DFT results

Task: estimate the LDA result for the (100) facet of monoclinic Nb2W2Mo (C2/m, No. 12) (6.5 Å thick layer).
Answer: average nearest-neighbour interatomic distance 2.588 Å, slab thickness between the outermost nuclei 4.873 Å and shortest interatomic contact 2.558 Å

Task: estimate the HSE result for a neutral Zn vacancy in spinel ZnGa2O4 (Fd-3m) (28-atom cell).
Answer: theoretical largest energy gap near the Fermi level 2.251 eV, theoretical E_LUMO − E_HOMO 1.372 eV, net spin magnetic moment per cell 2 μ_B and largest on-site spin moment 0.440 μ_B

Task: estimate the LDA result for the (110) facet of tetragonal silver gallium sulfide (4.0 Å thick layer) (remark: doubtful: it includes the strain energy of another functional's geometry).
Answer: surface energy 0.5 J m⁻²

Q: What does LDA give for the (11-20) facet of trigonal B2NP (P3m1, No. 156) (4.3 Å thick layer)?
A: The ionization potential is 5.6 eV.

Q: What does GGA-PBE give for the (100) facet of tetragonal Ni2MnGa (I4/mmm, No. 139) (3.8 Å thick layer)?
A: The DOS near EF (about ±0.2 eV) is 0.590 states/eV per atom, the spin polarization P close to the Fermi level is -9.11 % and the largest on-site spin moment is 3.840 μ_B.

Q: What does GGA-PBE give for the (010) facet of monoclinic NbW3Ti2C6 (C2/m, No. 12) (13.8 Å thick layer)?
A: The theoretical energy band gap is 0.0 eV.

Task: estimate the PW91 result for rhombohedral Be3ZnSSe3 (R3m, No. 160).
Answer: theoretical energy band gap 2.7 eV

Task: estimate the GGA-PBE result for trigonal Cu2Al3 (P-3m1, No. 164).
Answer: a 4.136 Å, c 5.037 Å, volumetric mass density 4.628 g/cm^3, average nearest-neighbour interatomic distance 2.475 Å and shortest interatomic contact 2.463 Å
In the lab, it shows a = 4.106, c = 5.094 Å (τ3).

Task: estimate the r²SCAN result for the (11-20) surface of HfSiC2 (R3m) (5.0 Å film).
Answer: surface energy 1.9 J m⁻²

Q: What does r2SCAN0 give for the point defect Pd(Hf) in tetragonal ordered Hf0.5Ti0.5O2 (P-421m, No. 113) (on 1 of 4 sublattice sites)?
A: The theoretical largest energy gap near the Fermi level is 3.281 eV and the theoretical E_LUMO − E_HOMO is 3.281 eV.
In the lab, Hf0.5Ti0.5O2 (orthorhombic, Pbcn) shows an optical gap of 3.42 eV (film, annealed, indirect allowed transition, XPS Hf:Ti 0.38:0.62, optical absorption).

Task: estimate the MACE-MPA-0 (machine-learned potential) result for cubic Ta4Fe4Bi3Sb (P-43m, No. 215).
Answer: S-wave velocity of the polycrystalline material 1.905 km s⁻¹ and Debye temperature derived from elastic moduli 245.8 K

Q: What does AM05 give for the point defect S(N) (next to 3 Hf and 3 Zr) in trigonal HfZrTiN3 (P3m1, No. 156) (8.33% S-doped)?
A: The DOS near EF (about ±0.4 eV) is 0.365 states/eV per atom.

Q: What does GGA-PBEsol give for cubic Mg3ZnSeS3 (Pm-3m, No. 221) (remark: doubtful: the cell and its end members may not have kept one structure)?
A: The alloy formation enthalpy from the Pm-3m parent compounds Mg3ZnS4 and Mg3ZnSe4 is 29.12 meV per atom.

Q: What does PET-MAD-S 1.6+D3(BJ) (machine-learned potential) give for a nanosheet of monoclinic ordered SnS1.5Se0.5 (Cm, No. 8) (1 layer thick)?
A: The enthalpy of formation is -0.5 eV/atom.

Task: estimate the r2SCAN+D3(BJ) result for the (001) facet of hessite (silver telluride) (7.7 Å thick layer).
Answer: ionization potential 4.6 eV

Task: estimate the GGA-PBEsol result for V substituting for Nb in NbSi2C3 (I-4m2) (1 in 5).
Answer: a 3.149 Å, c 13.81 Å, average of the 4 shortest interatomic distances from the doping site 1.982 Å and change in cell volume per atom -1.438 %